Calculated properties

Compound  Space group  Case  Functional  Remark  Surface energy per unit area [J m⁻²]
PdNiGeSi  Pmc2₁, #26  (010) slab, 5.9 Å thin film  r2SCAN meta-GGA  -  1.7
Ag9Cu  P4/m  (110) surface, 9.0 Å film  DFT-LDA  doubtful: it includes the strain energy of another functional's geometry  1.7